W3P (I-4): calculated and measured properties

Band gap. Measurements give 0 eV (a metal, no gap). Calculations give 0.00 eV with DFT (r2SCAN).